First-principles data

gaseous FeI(CO)3, name: tricarbonyliodoiron by ωB97X-D3(BJ) (remark: a ground state's spin is unsure) → energy of zero-point vibrations 0.709 eV, harmonic wavenumber of the lowest-frequency vibration 37 cm-1, maximum harmonic wavenumber ν̃_max 2229 cm-1